Simulation summary

## amorphous SiO2 surface bearing 4.1 OH groups per nm², full inhibitor layer of 1-hexyne (bound by BuCCH + H* → C6H11*), surface cell area 1.45 nm², 3.4 molecules nm⁻²
rev-vdW-DF2//r2SCAN+rVV10 results
remark: r2SCAN+rVV10 missed its lab check on layers' densities and losses; one patch of a glass that a learned potential made; the slab has a lower form; this layer may not form
mean reaction energy per molecule: -1.60 eV
reaction energy of putting back the most weakly held molecule: -1.44 eV

## C2H6 on Mo(321)
r2SCAN+rVV10//rev-vdW-DF2 results
remark: the same calculation in rev-vdW-DF2 missed its lab check on binding energies
harmonic free energy of adsorption at 10 Pa (200 °C): 0.51 eV
harmonic free energy of adsorption at 10 Pa (300 °C): 0.72 eV
harmonic free energy of adsorption at 10 Pa (400 °C): 0.92 eV

## hydroxylated (0001) slab of wurtzite ZnO (bridging OH: 5.6 nm⁻²), surface O atom (bonded to H and Zn, and to B of the adsorbate; 0.7 Å above the adsorbate-free surface's top heavy atom) beside reacted BCl3 (split into BCl (on O) and 2 × Cl (on Zn)), surface concentration Γ = 0.92 nm⁻²
r2SCAN ΔSCF on r2SCAN+rVV10 geometries results
remark: its lab check passed, but had no case like this; the slab has an unscreened polarization field; other products may be lower
final-state (screening) part of the O 1s shift (relative to the substrate's own line): 1.76 eV

## the aqueous cleavage of the Si-O bond of Si(OSiH3)2(OCH3)-OSiH3 (a cluster model of SiO2) by acid hydrolysis with H3O⁺, 3 further explicit waters, etchant at 1 mol/L, associative path
ωB97M-V/SMD//B3LYP-D4 results
remark: this method missed its lab check; the change with temperature is unreliable; probably too high, as the hydronium must stay beside the bond
Gibbs energy barrier at 80 °C (largest rise from the reactants or any minimum reached first): 100.4 kJ/mol
log10 of the Eyring rate per bond in s⁻¹ (80 °C, 1 mol/L of etchant): -2.0
Gibbs energy barrier at 160 °C (largest rise from the reactants or any minimum reached first): 117.0 kJ/mol
log10 of the Eyring rate per bond in s⁻¹ (160 °C, 1 mol/L of etchant): -1.1